Simulation summary

scalar-relativistic ωB97M-V gives the N + Re system (two neutral atoms in free space) (most stable electronic state found, E = 0 for the dissociated atoms) (remark: not checked against measurements; lacks spin-orbit coupling, which matters here) an energy relative to the separated atoms at R = 0.8 Å of 134.7 eV, an energy relative to the separated atoms at R = 0.9 Å of 74.93 eV, an energy relative to the separated atoms at R = 1 Å of 40.59 eV, an energy relative to the separated atoms at R = 1.1 Å of 20.57 eV, an energy relative to the separated atoms at R = 1.2 Å of 8.603 eV and an energy relative to the separated atoms at R = 1.3 Å of 1.462 eV.